Simulation summary

Crystal	Symmetry	Theory	Result
GaCr3N2	Cmcm	r2SCAN meta-GGA	magnitude of the N quadrupole coupling constant 0.132 MHz; highest ν_NQR(N) 0.126 MHz
Y3Mg2Zn	P4/mmm	r2SCAN meta-GGA	Y 4d partial density of states at the Fermi level per eV per Y atom 1.22; Zn 3d partial density of states at the Fermi level per eV per Zn atom 0.024
CoTe6O13	P-1, triclinic	r2SCAN+U	shear modulus 32.3 GPa; modulus of elasticity 79.1 GPa; transverse contraction ratio 0.23; D_calc 5.96 g/cc; modulus of hydrostatic compression 48.1 GPa; Ranganathan–Ostoja-Starzewski anisotropy index 0.85
intermetallic IrPdAl4	C2/m, monoclinic	r2SCAN meta-GGA	Ir 5d partial density of states at the Fermi level per eV per Ir atom 0.29; Pd 4d partial density of states at the Fermi level per eV per Pd atom 0.13; Al 3p partial density of states at the Fermi level per eV per Al atom 0.13
intermetallic Rh2PdPt3	P4/mmm, tetragonal	r2SCAN meta-GGA	Rh–Pt nearest-neighbor distance 2.73 Å; Pd–Pd nearest-neighbor distance 2.74 Å
Zr2InN (zirconium indium nitride)	Cmcm, orthorhombic	r2SCAN meta-GGA	imaginary part of the dielectric constant due to interband transitions at 0.5 eV 44; imaginary part of the dielectric constant due to interband transitions at 0.75 eV 45; imaginary part of the dielectric constant due to interband transitions at 1 eV 31; imaginary part of the dielectric constant due to interband transitions at 1.25 eV 27; imaginary part of the dielectric constant due to interband transitions at 1.5 eV 25; imaginary part of the dielectric constant due to interband transitions at 2 eV 15
Hf3IrCu2Al3	P-62m	r2SCAN meta-GGA	imaginary part of the dielectric constant due to interband transitions at 3 eV 13; imaginary part of the dielectric constant due to interband transitions at 5 eV 9.2
intermetallic ScNiIr	Imma, orthorhombic	r2SCAN meta-GGA	heat of formation -0.73 eV per atom
RbTlGeOSeS	C2/m, monoclinic	HSE06 hybrid DFT	computed direct gap Eg^dir 2.87 eV; computed electronic band gap Eg with SOC included 2.70 eV; computed direct band gap with SOC 2.72 eV
ZnCrPa2O8 (zinc chromium protactinium oxide)	C2/m, monoclinic	r2SCAN meta-GGA	average QTAIM atomic volume of Zn 10.5 Å³; average QTAIM atomic volume of Cr 7.0 Å³; average QTAIM atomic volume of Pa 15.5 Å³; average QTAIM atomic volume of O 12.6 Å³
RbRh3S5 (rubidium rhodium sulfide)	C2/m, monoclinic	r2SCAN meta-GGA	energy offset between the first and second valence bands 0.15 eV
PbCrAsO6	P312, trigonal	r2SCAN+U	electric field gradient Vzz at As 0.43 ×10²¹ V/m²; EFG asymmetry parameter η at the As site 0.00; magnitude of the As quadrupole coupling constant 3.26 MHz; highest ν_NQR(As) 1.63 MHz; electric field gradient Vzz at O -7.01 ×10²¹ V/m²; EFG asymmetry parameter η at the O site 0.79